| Formula | Case | Functional | Remark | ¹⁷O quadrupole coupling constant (C_Q) [MHz] |
|---|---|---|---|---|
| a-InGaZnO4 obtained at a quenching rate of 3 K ps⁻¹ | O atom (bonded to 3 In and 1 Ga at 1.81 to 2.49 Å), defect-free, quenched sample 1 | LAK on r2SCAN geometries | such values missed their lab check; a learned potential made the glass; the sign means little, as η is near 1 | 2.88 |